Computed values

MACE-MPA-0 (machine-learned potential) run on Mo2W3Si10 (space group Fmmm, #69) (remark: without LO-TO splitting) finished: highest zone-center phonon frequency = 397 cm-1
DFT (PBEsol) run on AlVLi2O4 (space group Pmmn, #59) finished: largest spin moment on one atom = 1.383 μB
DFT-LDA run on Ge2Si(100) slab (space group Pmn2_1, #31), 3.9 Å layer with hydrogen surface passivation finished: distance between the film's outermost nuclei other than H = 1.937 Å, shortest distance between two atoms other than H = 2.366 Å
HSEsol run on WMoSSe3 (space group P3m1, #156), neutral sulfur-on-tungsten antisite (S_W), calculated in a cell of 24 atoms (remark: doubtful) finished: net spin moment of the cell = 0.499 μB, largest spin moment on one atom = 0.051 μB